DFT results

According to DFT-PBE, Bi7Sb (R3m) (+1% [0001] uniaxial strain) has a unit-cell parameter a of 9.096 Å, a unit-cell parameter c of 12.27 Å, a mass density of 8.982 g/cm3, an average distance from each atom to its closest neighbor of 3.061 Å, a shortest center-to-vertex distance in the Bi coordination polyhedron of 3.026 Å and a maximum first-shell bond length around bismuth of 3.101 Å.
At the DFT-PBEsol level, MnNbAs2 (P-3m1) (biaxial ε∥ = +1%, (0001) plane) shows a unit-cell parameter a of 3.447 Å, a unit-cell parameter c of 6.199 Å, a mass density of 7.749 g/cm3, an average distance from each atom to its closest neighbor of 2.478 Å, a shortest center-to-vertex distance in the Mn coordination polyhedron of 2.431 Å and a maximum first-shell bond length around manganese of 2.431 Å.
At the PBE+U level, LaSmCr2O6 (Pmc2_1) shows a unit-cell parameter a of 7.820 Å, a b-axis length of 5.483 Å and a unit-cell parameter c of 5.612 Å.
According to DFT-PBEsol, La3YO6 (P3m1) has a unit-cell parameter a of 3.844 Å, a unit-cell parameter c of 11.94 Å, a mass density of 6.538 g/cm3 and an average distance from each atom to its closest neighbor of 2.358 Å.